Computed values

Within r2SCAN with HSE06 band edges, a vacancy on the Ga sublattice in orthorhombic Ga5 P3 Se3 [Pmm2] (site 1a at 0 0 0) (remark: further charges may be stable) is found to have a spectral width of the emission at T = 300 K (e⁻ capture, initial q = +1) of 0.39 eV.
A vacancy on the Y sublattice in orthorhombic yttrium scandate [Ibca] (site 8d at 0.25 0.03 0) was studied in r2SCAN with HSE06 band edges (remark: further charges may be stable), where its E$_{ZPL}$ (electron capture, initial charge -2) equals 3.66 eV, its lattice reorganization energy λ (e⁻ capture, initial q = -2) equals 1.20 eV, its ⟨ħω⟩ (e⁻ capture, initial q = -2) equals 53 meV, its HR factor S, lower limit (e⁻ capture, charge state -2) equals 22.9, its classical electron capture barrier ΔE$_{b}$ (initial charge -2) equals 1.25 eV and its vertical emission energy for radiative electron capture by the -2 state equals 2.45 eV.
Within r2SCAN with HSE06 band edges, Ni replacing Ti in rutile (titanium dioxide) (remark: further charges may be stable) is found to have a no. of unpaired electrons for defect charge 0 of 0.00, a no. of unpaired electrons for defect charge -1 of 1 and a no. of unpaired electrons for defect charge -2 of 2.
P replacing S in hexagonal Mg1 Na6 S4 [P6$_{3}$mc] (site 2b at 1/3 2/3 0.06) was studied in r2SCAN with HSE06 band edges, where its no. of unpaired electrons for defect charge +3 equals 0.00, its no. of unpaired electrons for defect charge +2 equals 1, its no. of unpaired electrons for defect charge +1 equals 0.00, its no. of unpaired electrons for defect charge 0 equals 1 and its no. of unpaired electrons for defect charge -1 equals 0.00.
Ag on Cd's site in AgCd2GaS4 [I-42m] (in the growth that favours it most) was studied in r2SCAN with HSE06 band edges, where its defect formation energy of the -1 charge state for E$_{F}$ at the valence band edge equals 1.39 eV.
The (20-1) surface of CaFeO2Cl [C2/m] (ending in OCl over Fe, from the bulk band edges) was studied in r2SCAN+U, where its conduction band minimum below the vacuum level equals 3.62 eV.
Within DFT-HSE06, vanadium replacing Sn in tetragonal CZTS [I-4] is found to have a (-/0) level relative to the valence band maximum of 0.32 eV and a (-/0) level's depth below the conduction band minimum of 0.98 eV.
a (0001)-oriented NiAs-type PtSn surface (terminated by half a plane of Pt, with Sn beneath) was studied in DFT-r2SCAN, where its Δz of surface Pt (positive away from the slab center) equals -0.19 Å.
Within r2SCAN+rVV10 with HSE06 band edges, Mg on In's site in CuPt-ordered In2AsP [R3m] (site 3a at 0 0 0.5, in the growth that favours it most) is found to have a formation energy with the Fermi level at midgap of 0.53 eV.
Within r2SCAN on a learned potential's paths, Ti vacancy (V$_\text{Ti}$) diffusion in hexagonal pentatitanium trisilicide [P6$_{3}$/mcm] (path: the easiest) is found to have a migration barrier of 1.56 eV.
C replacing O in gamma-bismuth triborate [P2$_{1}$/c] (site 4e at 0.23 0.58 0.94) was studied in r2SCAN with HSE06 band edges, where its no. of unpaired electrons for defect charge +4 equals 0.00, its no. of unpaired electrons for defect charge +3 equals 1, its no. of unpaired electrons for defect charge +2 equals 0.00, its no. of unpaired electrons for defect charge -1 equals 1 and its no. of unpaired electrons for defect charge -2 equals 0.00.
Rh on Ta's site in B-Ta2O5 [C2/c] was studied in r2SCAN with HSE06 band edges, where its no. of unpaired electrons for defect charge +4 equals 0.00, its no. of unpaired electrons for defect charge +3 equals 1, its no. of unpaired electrons for defect charge +2 equals 2, its no. of unpaired electrons for defect charge +1 equals 3, its no. of unpaired electrons for defect charge 0 equals 2 and its no. of unpaired electrons for defect charge -1 equals 1.
Within DFT-HSE06, a defect pair of a lattice vacancy and the O interstitial in silicon is found to have a pairing energy (Fermi energy at the valence band edge, positive if bound) of 1.75 eV, a pairing energy (Fermi energy at mid-gap, positive if bound) of 1.91 eV and a pairing energy (neutral defects, positive if bound) of 1.91 eV.
Within r2SCAN with HSE06 band edges, the H interstitial in wolframite-type magnesium tungstate [P2/c] (remark: further charges may be stable) is found to have a FWHM at 300 K of the luminescence from hole capture by a centre of charge 0 of 0.68 eV.
Within DFT-HSE06, Al on Ge's site next to Si on Ge's site in α-quartz GeO2 [P3121] is found to have a (0/+) level relative to the valence band maximum of 0.45 eV, a (0/+) level's depth below the conduction band minimum of 5.02 eV, a (-/0) level relative to the valence band maximum of 1.49 eV and a (-/0) level's depth below the conduction band minimum of 3.97 eV.
a (31-1)-oriented monoclinic Ir1 O6 Pd1 Sr2 surface [C2/m] (O-terminated, with O, O and Sr$_{2}$PdIr beneath) was studied in DFT-r2SCAN, where its specific surface energy equals 1.00 J/m^2.